the study of adsorption in HSE06 (starting from r2SCAN+rVV10's structures) predicts that the (110) surface plane of ordered In₀.₈₇₅Al₀.₁₂₅As (F4̄3m) has an Ead of O using HSE06 of 0.36 eV, an Ead of S using HSE06 of -0.02 eV and a HSE06 adsorption energy of O relative to that of S of 0.39 eV.
the study of adsorption in HSE06 (starting from r2SCAN's structures) predicts that the (131̄) surface plane of Ba₄Sr₂C₉ (C2/m) has an Ead of O using HSE06 of -0.52 eV, an Ead of S using HSE06 of -1.82 eV and a HSE06 adsorption energy of O relative to that of S of 1.29 eV.
the study of adsorption in HSE06 (starting from r2SCAN's structures) gives the (102) surface of CuZn2InSe4 (I-42m) an Ead of O using HSE06 of 2.50 eV, an Ead of S using HSE06 of 0.91 eV and a HSE06 adsorption energy of O relative to that of S of 1.58 eV.
the study of adsorption in HSE06 (starting from r2SCAN+rVV10's structures) gives the (106) surface of Mg2Cd5Sb2Te4 (C2/c) an Ead of O using HSE06 of 1.05 eV, an Ead of S using HSE06 of -0.18 eV and a HSE06 adsorption energy of O relative to that of S of 1.23 eV.
the study of adsorption in HSE06 (starting from r2SCAN's structures) predicts that the (0001) surface plane of Hf₂Al₃C₄ (P6₃/mmc) has an Ead of O using HSE06 of -1.34 eV.
the study of adsorption in HSE06 (starting from r2SCAN+rVV10's structures) gives the (102) surface plane of ordered Hg₀.₂₅Zn₀.₇₅Te (I4̄2m) an Ead of O using HSE06 of 2.00 eV, an Ead of S using HSE06 of 0.72 eV and a HSE06 adsorption energy of O relative to that of S of 1.28 eV.
the study of adsorption in HSE06 (starting from r2SCAN's structures) predicts that the (013) surface plane of MgAg₆Al₂ (Immm) has an Ead of O using HSE06 of -0.71 eV.
the study of adsorption in HSE06 (starting from r2SCAN+rVV10's structures) predicts that the (100) surface plane of kesterite silver zinc tin sulfide (slab: large) has an Ead of O using HSE06 of 1.95 eV, an Ead of S using HSE06 of 0.16 eV and a HSE06 adsorption energy of O relative to that of S of 1.79 eV.